DFT results

compound & symmetry & case & functional & result \\
\hline
ordered Hf$_{0.25}$Zr$_{0.75}$N & Pmmm, no. 47 & - & PET-OMat-S (machine-learned potential) & G$_{VRH}$ 130.1 GPa; Hill-averaged Young's modulus 330.6 GPa; Voigt-Reuss-Hill Poisson ratio ν$_{VRH}$ 0.270 \\
lithium chloride & P6$_{3}$mc, no. 186 & (11$\bar{2}$0) surface, 11.8 Å film & r2SCAN+D4 & electron affinity (EA) 1.3 eV \\